Calculated properties

Compound & Space group & System & Functional & Remark & Result \\
\hline
BeAl$_2$Te$_3$Se & #1 & [100] axis strained uniaxially by -3% & DFT-r2SCAN & - & lowest optical phonon frequency at Γ (imaginary shown as negative) 77.35 cm-1; average high-frequency dielectric constant 6.826; long-wavelength index of refraction (isotropic average) 2.613 \\
Cd2MnS3 & P63mc & +2% biaxial strain in the (11-20) plane & DFT-r2SCAN & not the ground state & lowest optical phonon frequency at Γ (imaginary shown as negative) 26.34 cm-1 \\
potassium indium chloride (KInCl$_3$) & #146 & -1% (0001) biaxial strain & DFT-PBEsol & - & lowest optical phonon frequency at Γ (imaginary shown as negative) 54.83 cm-1; average high-frequency dielectric constant 3.569; long-wavelength index of refraction (isotropic average) 1.889 \\
B$_7$NP$_6$ & #146 & - & GFN1-xTB (tight binding) & - & lowest optical phonon frequency at Γ (imaginary shown as negative) 274.1 cm-1 \\
cesium magnesium hydride (Cs$_2$MgH$_4$) & #139 & +1.6% strain along [100], no Poisson relaxation & SevenNet-l3i5+D3(BJ) (machine-learned potential) & - & lowest optical phonon frequency at Γ (imaginary shown as negative) -249.8 cm-1 \\
TaVMoRu & P4mm & +1.5% biaxial strain in the (100) plane, other dimensions held & DFT-r2SCAN & - & lowest optical phonon frequency at Γ (imaginary shown as negative) 119.2 cm-1 \\
Hg$_3$SbI$_3$ & #6 & - & DFT-PBEsol & - & lowest optical phonon frequency at Γ (imaginary shown as negative) 12.64 cm-1 \\
potassium iridium selenide (KIrSe$_2$) & #164 & - & DFT-HSE06 & - & lowest optical phonon frequency at Γ (imaginary shown as negative) 95.83 cm-1 \\
HfZr$_3$Pd$_2$ intermetallic & #99 & - & DFT-r2SCAN & - & lowest optical phonon frequency at Γ (imaginary shown as negative) 67.25 cm-1 \\
beryllium cadmium lead selenide (Be$_2$CdPbSe$_4$) & #82 & - & DFT-PBEsol & - & lowest optical phonon frequency at Γ (imaginary shown as negative) 43.12 cm-1; average high-frequency dielectric constant 8.616; long-wavelength index of refraction (isotropic average) 2.935 \\
Li2H4O2BrI & Pmm2 & -1% uniaxial strain along [001] & DFT-r2SCAN & - & lowest optical phonon frequency at Γ (imaginary shown as negative) 32.92 cm-1; average high-frequency dielectric constant 2.986; long-wavelength index of refraction (isotropic average) 1.728 \\
lithium potassium bismuth fluoride (LiK$_2$BiF$_6$) & #148 & - & PET-MAD-S 1.6 (machine-learned potential) & - & lowest optical phonon frequency at Γ (imaginary shown as negative) -38.00 cm-1 \\
TiNiCuAl & F-43m & - & PET-OMAD-S (machine-learned potential) & - & lowest optical phonon frequency at Γ (imaginary shown as negative) 122.7 cm-1 \\
LaSH & #194 & - & PET-OMat-S (machine-learned potential) & - & lowest optical phonon frequency at Γ (imaginary shown as negative) 92.40 cm-1 \\
calcium platinum bromide (CaPtBr$_6$) & #148 & - & DFT-r2SCAN & - & lowest optical phonon frequency at Γ (imaginary shown as negative) 65.42 cm-1 \\
NbCo$_2$Zn intermetallic & #225 & -1.2% (001) biaxial strain & PET-OMat-S (machine-learned potential) & - & lowest optical phonon frequency at Γ (imaginary shown as negative) 192.8 cm-1 \\
lithium rhodium fluoride (LiRhF$_6$) & #148 & - & SevenNet-l3i5 (machine-learned potential) & - & lowest optical phonon frequency at Γ (imaginary shown as negative) 74.48 cm-1 \\
ThTeF$_2$ & #59 & [001] axis strained uniaxially by -1.6% & DFT-HSE06 & - & lowest optical phonon frequency at Γ (imaginary shown as negative) 63.40 cm-1 \\
TiTaSi$_3$C$_5$ & #156 & - & DFT-r2SCAN & - & lowest optical phonon frequency at Γ (imaginary shown as negative) 64.54 cm-1 \\
barium calcium selenide (BaCa$_3$Se$_4$) & #123 & - & SG4 & - & lowest optical phonon frequency at Γ (imaginary shown as negative) 44.44 cm-1; average high-frequency dielectric constant 5.855; long-wavelength index of refraction (isotropic average) 2.420; birefringence Δn (n$_e$ − n$_o$) 0.000 \\
TiSnO & P3m1 & - & rVV10 & - & lowest optical phonon frequency at Γ (imaginary shown as negative) 68.85 cm-1 \\
SrInClBr$_2$ & #11 & +2.4% (001) biaxial strain & DFT-r2SCAN & - & lowest optical phonon frequency at Γ (imaginary shown as negative) 27.54 cm-1; average high-frequency dielectric constant 3.473; long-wavelength index of refraction (isotropic average) 1.864 \\
dizirconium carbide & #162 & - & DFT-HSE06 & - & lowest optical phonon frequency at Γ (imaginary shown as negative) 51.92 cm-1 \\
cobalt bismuth sulfide (CoBiS$_4$) & #12 & - & rVV10 & - & lowest optical phonon frequency at Γ (imaginary shown as negative) 85.07 cm-1 \\
LaAgOSe & P4/nmm & +2% uniaxial strain along [001] & DFT-HSE06 & - & lowest optical phonon frequency at Γ (imaginary shown as negative) 40.49 cm-1 \\
Zr$_4$In$_2$BN & #164 & - & MACE-MPA-0 (machine-learned potential) & - & lowest optical phonon frequency at Γ (imaginary shown as negative) 55.15 cm-1 \\
PbZn4Te2Se3 & Cm & - & DFT-HSE06 & - & lowest optical phonon frequency at Γ (imaginary shown as negative) 33.13 cm-1 \\
barium iridium antimonide (BaIr$_2$Sb$_2$) & #139 & - & DFT-r2SCAN & - & lowest optical phonon frequency at Γ (imaginary shown as negative) 70.29 cm-1 \\
Nb$_4$WCr intermetallic & #123 & - & SevenNet-l3i5 (machine-learned potential) & - & lowest optical phonon frequency at Γ (imaginary shown as negative) 63.07 cm-1 \\
Ni$_5$Al intermetallic & #65 & [001] axis strained uniaxially by -3% & DFT-r2SCAN & - & lowest optical phonon frequency at Γ (imaginary shown as negative) 175.8 cm-1 \\
ZrMo$_2$SiC$_4$ & #156 & +1% (10$\bar{1}$0) biaxial strain & DFT-PBEsol & - & lowest optical phonon frequency at Γ (imaginary shown as negative) 82.15 cm-1 \\
L12 TiRh$_3$ & - & [001] axis strained uniaxially by -1.5% & PET-OMAD-S (machine-learned potential) & - & lowest optical phonon frequency at Γ (imaginary shown as negative) 167.9 cm-1 \\